Simulation summary

Calculations on a surface Si atom (bonded to H and 3 Si; 0.3 Å below the adsorbate-free surface's top heavy atom) beside reacted SiH3(NiPr2) (split into C6H16NSi (on Si) and H (on Si)) on adsorbate-free Si(100) with buckled Si-Si dimers in a p(2×2) arrangement (adsorbed at a surface density of 0.85 × 10¹⁴ per cm²) with PBEsol ΔSCF on r2SCAN+rVV10 geometries (remark: its lab check passed, but had no case like this; other products may be lower) yield a Si 2p3/2 BE (vs. E_vac of the adsorbate-free surface, one-point calibration to experiment) of 104.31 eV and a XPS chemical shift of Si 2p3/2 from the substrate component of -0.03 eV.